{"formula": "Mg₂MnSe₃", "sg": "C2/m, No. 12", "xc": "PBEsol", "distance from manganese to the closest atom in its first coordination shell [Å]": 2.677, "maximum first-shell Mn–neighbour separation r_max [Å]": 2.701}
{"formula": "MnZnS₂", "sg": "Cm, No. 8", "xc": "PBEsol", "distance from manganese to the closest atom in its first coordination shell [Å]": 2.296, "maximum first-shell Mn–neighbour separation r_max [Å]": 2.369}